Calculated properties

Q: What does r2SCAN+rVV10 give for perovskite-phase BaTiO3 with Zr occupying 7 of the Ti sites in 8 formula units (one SQS supercell, lattice and ions fully relaxed) (remark: not checked against measurements)?
A: The formation energy relative to 0.125 perovskite BaTiO3 + 0.875 perovskite BaZrO3 is 27.8 meV per formula unit.